DFT results

(110) Sr2RuH6 surface (Fm-3m), 5.3 Å film | SevenNet-l3i5 (machine-learned potential) | surface energy 0.43 J m⁻²
(110) PdCuZnAl surface (P4mm), 8.6 Å film | MACE-MPA-0 (machine-learned potential) | surface energy 1.06 J m⁻²
(101) Y5CuGa4 surface (P4/mmm), 3.4 Å film | DFT (PBEsol) | surface energy 1.40 J m⁻²
(11-20) IrCo3Ni2 surface (P3m1), 3.8 Å film | PBEsol+SOC | surface energy 2.79 J m⁻²
Co5Si (P4/mmm), (101) surface, 5.0 Å film | HSE06 hybrid DFT (remark: doubtful: it includes the strain energy of another functional's geometry) | surface energy 1.81 J m⁻²
(110) WRu3CoSi5 surface (P4mm), 6.2 Å film | PET-OMat-S (machine-learned potential) | surface energy 1.33 J m⁻²
(11-20) SrNi2F6 surface (P-31m), 7.8 Å film | r2SCAN+rVV10 (remark: doubtful: it includes the strain energy of another functional's geometry) | surface energy 0.85 J m⁻²
(001) Pt5PdCu6 surface (P2/m), 13.0 Å film | HSE06 hybrid DFT (remark: doubtful: it includes the strain energy of another functional's geometry) | surface energy 1.43 J m⁻²
(100) Ti2Ag surface (I4/mmm), 5.8 Å film | DFT (PBEsol) | surface energy 1.97 J m⁻²
(010) MgCdZnTe3 surface (Imm2), 8.9 Å film | DFT (PBEsol) | surface energy 0.30 J m⁻²
scheelite-type BaMoO4 (I41/a), (001) surface, 6.3 Å film | HSE06 hybrid DFT | surface energy 0.34 J m⁻²
BaIrNiAs2 (I-4m2), (100) surface, 8.0 Å film | rev-vdW-DF2 (remark: doubtful: it includes the strain energy of another functional's geometry) | surface energy 0.79 J m⁻²
(100) ordered Ga0.6Al0.4P surface (Imm2), 5.8 Å film | r2SCAN meta-GGA | surface energy 1.03 J m⁻²
(100) ordered AgBS0.5Se1.5 surface (C2), 13.5 Å film | vdW-DF-cx (remark: doubtful: it includes the strain energy of another functional's geometry) | surface energy 0.74 J m⁻²
UTcC2 (Pnma), (001) surface, 11.0 Å film | HSE06 hybrid DFT (remark: doubtful: it includes the strain energy of another functional's geometry) | surface energy 2.86 J m⁻²
(11-20) BaBePH surface (P3m1), 6.0 Å film | HSE06 hybrid DFT | surface energy 0.58 J m⁻²
(101) W3B2 surface (P4/mbm), 9.7 Å film | optPBE-vdW (remark: doubtful: it includes the strain energy of another functional's geometry) | surface energy 3.33 J m⁻²
(10-10) SrAu2AgZn2 surface (P-3m1), 3.9 Å film | PET-MAD-S 1.6 (machine-learned potential) | surface energy 1.01 J m⁻²
(10-10) MgScAu2 surface (P6_3/mmc), 11.8 Å film | DFT (PBEsol) | surface energy 1.62 J m⁻²
(10-10) Sc2AuAl3 surface (P6_3/mmc), 4.6 Å film | r2SCAN meta-GGA | surface energy 1.40 J m⁻²
(010) Mn2Rh3Si surface (Cmmm), 12.6 Å film | r2SCAN meta-GGA (remark: doubtful: it includes the strain energy of another functional's geometry) | surface energy 1.90 J m⁻²
(111) L12 YPd3 surface, 7.0 Å film | PET-OMAD-S (machine-learned potential) | surface energy 1.43 J m⁻²
(001) Rh3Ni2CuAl6 surface (C2/m), 6.2 Å film | HSE06 hybrid DFT (remark: doubtful: it includes the strain energy of another functional's geometry) | surface energy 1.73 J m⁻²
(10-10) MnCu4In surface (P6_3mc), 4.2 Å film | PET-OMat-S (machine-learned potential) | surface energy 1.19 J m⁻²